First-principles data

CoAl/ZnS(110) Schottky contact
functional: r2SCAN with HSE06 band edges
remark: this method failed a lab check: a barrier's change between two contacts on one III–V crystal; this method failed a lab check: a barrier's change between two nitrides or other such compounds on Si or Ge
barrier height Φ<sub>Bn</sub>: 1.51 eV
barrier height Φ<sub>Bp</sub>: 1.85 eV

interface of Al<sub>0.625</sub>Ga<sub>0.375</sub>As<sub>0.8125</sub>Sb<sub>0.1875</sub> with Ge on Ge(110)
functional: HSE06 + SOC
valence band offset (Al<sub>0.625</sub>Ga<sub>0.375</sub>As<sub>0.8125</sub>Sb<sub>0.1875</sub> relative to Ge): -0.673 eV
calculated bandgap of Al<sub>0.625</sub>Ga<sub>0.375</sub>As<sub>0.8125</sub>Sb<sub>0.1875</sub>: 1.49 eV
calculated bandgap of Ge: 0.716 eV

R32 Ni3S2(10-11) on Fdd2 Sr3P4(110)
functional: r2SCAN+rVV10 with HSE06 band edges
remark: this method failed a lab check: a barrier's change between two metals on one substrate
barrier height Φ<sub>Bn</sub>: 0.434 eV
barrier height Φ<sub>Bp</sub>: 1.07 eV

tetragonal CdSnP<sub>2</sub>(110) covered by face-centered cubic Pt(111)
functional: r2SCAN+rVV10
shortest film–substrate distance: 2.21 Å
interface dipole potential: 1.24 eV

cubic TiRu(100)/scheelite ZrGeO<sub>4</sub>(001)
functional: r2SCAN+rVV10 with HSE06 band edges
remark: this method failed a lab check: a barrier's change between two metals on one substrate
barrier height Φ<sub>Bn</sub>: 0.802 eV
barrier height Φ<sub>Bp</sub>: 5.02 eV

F-43m CdSe(110) on F-43m CuI(110)
functional: r2SCAN+rVV10 with HSE06 band edges
valence band offset (CdSe relative to CuI): -0.621 eV
conduction band offset (CdSe relative to CuI): -1.79 eV

Y4HfN5 (C2/m), (101) surface
functional: r2SCAN
specific surface energy: 1.24 J/m^2

Fm-3m Ag(110) on F-43m LiZnP(110), fit 2
functional: r2SCAN+rVV10
remark: this method failed a lab check: work of separation
ideal work of separation (W<sub>sep</sub>): 1.13 J/m^2

cubic Rb<sub>2</sub>O(111)/chalcopyrite MgGeP<sub>2</sub>(110) heterostructure
functional: r2SCAN+rVV10 with HSE06 band edges
valence band offset (Rb<sub>2</sub>O relative to MgGeP<sub>2</sub>): 0.790 eV
conduction band offset (Rb<sub>2</sub>O relative to MgGeP<sub>2</sub>): 1.45 eV

orthorhombic Ag<sub>2</sub>GeO<sub>3</sub>(010) covered by α-Tl(10-10)
functional: r2SCAN+rVV10
shortest film–substrate distance: 2.42 Å
interface dipole potential: -1.75 eV

Pmn21 WTe2(001) on Pnnm FeAs2(101)
functional: r2SCAN+rVV10 with HSE06 band edges
remark: this method failed a lab check: a barrier's change between two metals on one substrate
barrier height Φ<sub>Bn</sub>: 0.574 eV
barrier height Φ<sub>Bp</sub>: 0.750 eV

zircon-type ThSiO<sub>4</sub>(110) covered by hexagonal Zr(10-10)
functional: r2SCAN+rVV10
shortest film–substrate distance: 2.13 Å
interface dipole potential: 0.249 eV